Formula	Space group	System	Method	Remark	Result
InGa2Se2S	-	sheet	r2SCAN meta-GGA	-	unit cell dimension a 3.797 Å; unit-cell parameter b 19.76 Å; average distance from each atom to its closest neighbor 2.432 Å; thickness between the outermost atoms 5.187 Å; Ga–neighbour distance averaged over the 4 closest atoms 2.439 Å
V2NbTa2C5	Immm	(010) surface, 4.4 Å film	DFT (PBE)	-	density of states within about 0.2 eV of the Fermi energy 0.459 states/eV per atom
BP	P6<sub>3</sub>/mmc	2D form, 3-layer slab	rev-vdW-DF2	-	average distance from each atom to its closest neighbor 1.855 Å; thickness between the outermost atoms 7.198 Å; avg. interlayer spacing 3.598 Å
ScGe2SbTe5	P3m1	-	rev-vdW-DF2	-	formation energy from the elements -0.4 eV per atom
ordered RbCd<sub>4</sub>As<sub>2.5</sub>P<sub>0.5</sub>	Pm	-	SevenNet-l3i5 (machine-learned potential)	-	bulk modulus B<sub>0</sub> 29 GPa
(11-20) Mo<sub>2</sub>C surface	P-3m1	t<sub>film</sub> = 7.7 Å	DFT (PBE)	-	density of states within about 0.2 eV of the Fermi energy 0.772 states/eV per atom
(010) Li<sub>2</sub>PdO<sub>2</sub> surface	Immm	t<sub>film</sub> = 7.6 Å	AM05	-	calculated minimum direct energy gap 1.083 eV
(11-20) LaBiS<sub>3</sub> surface	P3m1	t<sub>film</sub> = 9.2 Å	LAK	doubtful: it includes the strain energy of another functional's geometry	specific surface energy 0.3 J/m²
(010) HfNiGeSi surface	P2<sub>1</sub>/m	t<sub>film</sub> = 5.5 Å	DFT-LDA	doubtful: it includes the strain energy of another functional's geometry	specific surface energy 2.0 J/m²
Ga4TeSeS2	Cm	sheet, 2 layers	DFT-LDA	-	electron band mass 0.17 m₀
(11-20) NbGaC<sub>2</sub> surface	P-3m1	t<sub>film</sub> = 8.8 Å	DFT (PBE)	-	WF 4.3 eV
FePd	R-3m	neutral antisite Fe on the Pd sublattice (Fe<sub>Pd</sub>), 32 atoms per supercell	DFT (PBE)	-	average nearest-neighbor outward relaxation at the defect site -0.035 Å; max. displacement of host atoms 0.053 Å